Compound  Space group  Case  Functional  Remark  log₁₀ of the oxygen self-diffusion coefficient (or its upper limit) from molecular dynamics with a DFT-corrected interatomic potential at 1200 K with 2% of O sites vacant [cm²/s]  log₁₀ of the 1200 K O ionic conductivity σ (O vacancy fraction 2%, may be an upper limit) [log₁₀ of S/cm]  Activation energy for O diffusion with 2% O vacancies from MD with a DFT-corrected potential [eV]
BaLa2O4  R-3m  element: O, temperature: 1200, vacancies: 2  PET-MAD corrected by r2SCAN+U, by classical dynamics  -  -7.19  -1.70  0.98
beta-Bi2O3  -  element: O, temperature: 1200, vacancies: 2  PET-MAD corrected by r2SCAN, by classical dynamics  from simulated cells that differ widely  -5.22  0.24  1.09